Simulation summary

InGaZnO4 (amorphous, low density, 5.24 g/cm³), Zn atom (neighbours O at 1.88, 1.90 and 1.91 Å; nearest metal Zn at 2.79 Å; 2.65 Å from the defect) at an O vacancy (charge +2; the missing O was bonded to 1 In, 1 Ga and 1 Zn; nearest metals In at 2.2 Å, Zn at 2.7 Å, Ga at 2.8 Å, Zn at 3.0 Å and Zn at 3.2 Å) | LAK on r²SCAN geometries (remark: such values missed their lab check; a learned potential made the glass) | QCC C_Q for Zn-67 49.8 MHz | asymmetry parameter η of the electric field gradient tensor 0.19
CuAu-I ordered In0.5Ga0.5As, substitutional silicon impurity at the indium site, In and Ga in alternate (001) planes (the real alloy is mostly random), charge +1, atom: As with 1 Si at 2.41 Å, 2 Ga at 2.55 Å and 1 In at 2.67 Å, 2.4 Å from the defect | HSE06 ΔSCF on r²SCAN geometries (remark: such values missed their lab check; one k-point can split like atoms by about 0.3 eV) | binding-energy shift of the As 3d photoemission peak from its position in the defect-free material 0.62 eV
ferroelectric o-phase (Pca21) Hf0.5Zr0.5O2 (001) layer between two grounded Mo (110) contacts, 8 cation planes thick, ordered alloy, bcc Mo strained to fit the film, abrupt single-domain model, polarization counted from cubic fluorite, with 1 O removed for each outermost cation at its top interface, at the top electrode | TASK on r²SCAN+rVV10 geometries (remark: the same calculation in r2SCAN+rVV10 missed its lab check; includes any change in the interface's bonding) | Δφ_Bn on switching P from pointing toward the electrode to pointing away from it 1.14 eV
In-Ga-Zn oxide (amorphous, 3:1:2 metal atomic ratio), O atom (bonded to 2 In, 1 Ga and 1 Zn; to 1 In and 3 Zn without the defect; 3.54 Å from the defect) at interstitial H (charge -1; as a hydroxyl; nearest metals Ga at 2.3 Å, In at 2.7 Å, In at 2.7 Å, Zn at 3.1 Å and In at 3.2 Å) | HSE06 on r²SCAN geometries (remark: such values missed their lab check; a learned potential made the glass; metals trap two of the electrons, and in HSE06 such forms are almost never as stable as charge +1; includes a lasting rearrangement of the glass) | ¹⁷O quadrupole coupling C_Q (eQV_zz/h) 2.04 MHz
Mo(110) with one threefold-site O atom per two top-layer Mo atoms (2×1 periodicity), C atom (in C8H10O2Ru; bonded to 2 H, C and Ru; one of 2 alike) of reacted tricarbonyl(2,3-dimethylbutadiene)ruthenium (split into C8H10O2Ru (on Mo and O) and CO (on Mo)), adsorbate coverage of 0.89 per nm² | RPBE ΔSCF on r²SCAN+rVV10 geometries (remark: not checked against measurements; other products may be lower) | core-level C 1s binding-energy shift (relative to C bonded to 2 H, C and Ru in gaseous Ru(dmbd)(CO)3, after adding the adsorbate-free surface's work function) -0.97 eV
β polymorph of Ga2O3 (C2/m) with 6.3×10²⁰ silicon atoms per cm³ in place of 1.67% of its gallium atoms, periodic supercell, dopant charge state q = 0, site next to 4 O, undoped r2SCAN cell parameters, SOC not included | TASK on r²SCAN geometries (remark: not checked against measurements) | electron Fermi energy (E_F − E_c) from the unperturbed host band structure at the same carrier concentration 0.773 eV | DOS at the Fermi level in the rigid-band approximation (undoped host, same electron density) 1.4e+21 per eV per cm³
gas-phase ion-pair formation e⁻ + Ru(CO)4(CNMe) → Ru(CO)3(CNMe)⁻ + CO⁺ + e⁻, CNMe: methyl isocyanide | ωB97M-V//ωB97X-D3(BJ) (remark: not checked against measurements; far from the other functionals) | 0 K thermochemical limit for the reaction 14.41 eV
the aqueous oxidation of the Si-H bond of SiH(SiH3)2-H (a cluster model of silicon) by ClO⁻, 3 further explicit waters, etchant at 1 mol/L, multistep oxidation | DLPNO-CCSD(T)/CBS//B3LYP-D4 plus ωB97M-V/SMD solvation (remark: this method missed its lab check; the change with temperature is unreliable) | log10 of the Eyring rate constant per bond (s⁻¹) at 80 °C and 1 M etchant -2.3
bare W(110) surface, tricarbonyl(cycloheptatriene)molybdenum adsorbed on a full inhibitor layer of bis(dimethylamino)dimethylsilane (bound by SiMe2(NMe2)2 → SiC4H12N* + C2H6N*; 1.3 per nm²), supercell area of 1.48 nm² | transition-state theory on optB88-vdW//r²SCAN+rVV10 (remark: not checked against measurements; it binds more strongly between the inhibitors; with estimated vibrations) | activation energy for molecular desorption from the Arrhenius equation at 250 °C 0.62 eV | base-10 logarithm of the rate constant for desorption of the intact molecule in s⁻¹ at 150 °C 10.5 | base-10 logarithm of the rate constant for desorption of the intact molecule in s⁻¹ at 250 °C 12.0 | base-10 logarithm of the rate constant for desorption of the intact molecule in s⁻¹ at 350 °C 12.9
gas-phase reaction WO2Cl2 + SiH4 → WO2HCl + SiH3Cl | transition-state theory on ωB97M-V//PBE0-D3(BJ) (remark: not checked against measurements) | log10(k′/s⁻¹), with k′ the pseudo-first-order rate constant at 100 Pa co-reactant and 200 °C -8.8 | log10(k′/s⁻¹), with k′ the pseudo-first-order rate constant at 100 Pa co-reactant and 300 °C -6.8 | log10(k′/s⁻¹), with k′ the pseudo-first-order rate constant at 100 Pa co-reactant and 400 °C -5.3
the reaction 5/3 CuAl2(s) + AlH(CH3)2(g) → 2/3 Al4C3(s) + 5/3 CuAl(s) + 7/2 H2(g) | RPBE//rev-vdW-DF2 (remark: this method missed its lab check, putting depositions too far uphill) | reaction energy (electronic) 0.45 eV | Gibbs free energy of reaction at 200 °C and 1 bar partial pressure of each gas -0.90 eV | Gibbs free energy of reaction at 300 °C and 1 bar partial pressure of each gas -1.07 eV | Gibbs free energy of reaction at 400 °C and 1 bar partial pressure of each gas -1.25 eV
beta-Si3N4 (space group P63/m, #176), nitrogen-site vacancy next to a substitutional boron impurity at the silicon site, charge -1, spin 1/2, on the N site with 3 Si at a mean 1.73 Å, about Cs symmetry, nucleus: N with 3 Si at 1.71 to 1.81 Å, 1.81 Å from the atom with the most spin, mean of 2 alike | r²SCAN on HSE06 geometries (remark: this charge is never the stable one; in a test radical the isotropic part was over 25% off the all-electron value) | isotropic ¹⁴N hfcc 9.33 MHz | b(¹⁴N) in A∥ = a + 2b 0.55 MHz
Si(CH3)2(OH)* fragmentation step giving Si(CH3)(OH)* + CH3* on an Ru(0001) slab | RPBE//rev-vdW-DF2 (remark: not checked against measurements) | reaction energy with each species adsorbed separately -0.28 eV
gas-phase dissociative electron attachment e⁻ + AsCl2(NHMe) → AsCl2⁻ + NHMe | ωB97M-V//ωB97X-D3(BJ) (remark: not checked against measurements; a ground state's spin is unsure) | 0 K thermochemical limit for the reaction 1.00 eV
CeCo4B4-type Rh4YB4, r2SCAN-optimized geometry | PBEsol + Boltzmann transport with a constant mean free path (remark: the same calculation in r2SCAN missed its lab check) | apparent charge-carrier density from the modulus of the mean Hall constant at 295 K 4.68 ×10²² cm⁻³ | μ_H/λ at 295 K (mean free path λ in nm) 0.981 cm²/(V s)
the gas-phase dissociative ionization e⁻ + TaF5(OH2) → TaF5⁺ + H2O + 2 e⁻ | PBE0-D3(BJ)//ωB97X-D3(BJ) (remark: not checked against measurements) | 0 K thermochemical limit for the reaction 14.10 eV